Computed values

We ran DFT (r2SCAN) on Na₂HgPdF₈ (P2/m) and found that its size of the Hg NMR quadrupolar coupling C_Q is 405 MHz and its maximum mercury nuclear quadrupole resonance (NQR) frequency is 219 MHz.
We ran DFT (r2SCAN) on Pd₂Ag₆Au (P4₂/mnm) and found that its size of the Au NMR quadrupolar coupling C_Q is 95.9 MHz and its maximum gold nuclear quadrupole resonance (NQR) frequency is 48.0 MHz.
When ZrAuZn (P-6m2) is calculated with DFT (r2SCAN), the size of the Au NMR quadrupolar coupling C_Q is 347 MHz and the maximum gold nuclear quadrupole resonance (NQR) frequency is 174 MHz.
We ran r2SCAN+rVV10 on Ba₂Ga (I4/mmm) and found that its size of the Ga NMR quadrupolar coupling C_Q is 5.70 MHz and its maximum gallium nuclear quadrupole resonance (NQR) frequency is 2.85 MHz.
We ran DFT (r2SCAN) on Zr₂IrPdCu₂Al₂ (P-4m2) and found that its size of the Ir NMR quadrupolar coupling C_Q is 62.4 MHz and its maximum iridium nuclear quadrupole resonance (NQR) frequency is 31.2 MHz.
When HgOsBr₆ (C2/c) is calculated with r2SCAN+rVV10, the size of the Os NMR quadrupolar coupling C_Q is 182 MHz and the maximum osmium nuclear quadrupole resonance (NQR) frequency is 95.8 MHz.
When Pd5Cu2Au (Immm) is calculated with DFT (r2SCAN), the size of the Au NMR quadrupolar coupling C_Q is 105 MHz and the maximum gold nuclear quadrupole resonance (NQR) frequency is 57.2 MHz.
We ran DFT (r2SCAN) on Ba₂Au₂In₃ (C2/m) and found that its size of the Au NMR quadrupolar coupling C_Q is 215 MHz and its maximum gold nuclear quadrupole resonance (NQR) frequency is 109 MHz.
We ran r2SCAN+rVV10 on NaHgPaCl₆ (P-31c) and found that its size of the Hg NMR quadrupolar coupling C_Q is 16.6 MHz and its maximum mercury nuclear quadrupole resonance (NQR) frequency is 8.31 MHz.
We ran DFT (r2SCAN) on SrLa₂Ir₉ (R-3m) and found that its size of the La NMR quadrupolar coupling C_Q is 9.94 MHz and its maximum lanthanum nuclear quadrupole resonance (NQR) frequency is 2.13 MHz.
We ran DFT (r2SCAN) on LaCu2PuO2Se2 (P4mm) and found that its size of the Cu NMR quadrupolar coupling C_Q is 2.37 MHz, its maximum copper nuclear quadrupole resonance (NQR) frequency is 1.35 MHz, its oxygen electric field gradient (V_zz) is -1.08 ×10²¹ V/m², its EFG asymmetry (O) is 0.25, its size of the O NMR quadrupolar coupling C_Q is 0.666 MHz and its maximum oxygen nuclear quadrupole resonance (NQR) frequency is 0.197 MHz.
When CrRh₆Ir (P4/mmm) is calculated with DFT (r2SCAN), the size of the Ir NMR quadrupolar coupling C_Q is 85.4 MHz and the maximum iridium nuclear quadrupole resonance (NQR) frequency is 42.8 MHz.
We ran DFT (r2SCAN) on Y₂RhIrZn (Imm2) and found that its size of the Ir NMR quadrupolar coupling C_Q is 665 MHz and its maximum iridium nuclear quadrupole resonance (NQR) frequency is 366 MHz.
When KAuCl₂ (R-3m) is calculated with r2SCAN+rVV10, the size of the Au NMR quadrupolar coupling C_Q is 508 MHz and the maximum gold nuclear quadrupole resonance (NQR) frequency is 254 MHz.
We ran DFT (r2SCAN) on MgNi₁₄Ir (Amm2) and found that its size of the Ir NMR quadrupolar coupling C_Q is 79.2 MHz and its maximum iridium nuclear quadrupole resonance (NQR) frequency is 43.8 MHz.
We ran DFT (r2SCAN) on HfIrAu (I4mm) and found that its size of the Ir NMR quadrupolar coupling C_Q is 714 MHz, its maximum iridium nuclear quadrupole resonance (NQR) frequency is 357 MHz, its gold electric field gradient (V_zz) is -22.8 ×10²¹ V/m², its EFG asymmetry (Au) is 0.00, its size of the Au NMR quadrupolar coupling C_Q is 302 MHz and its maximum gold nuclear quadrupole resonance (NQR) frequency is 151 MHz.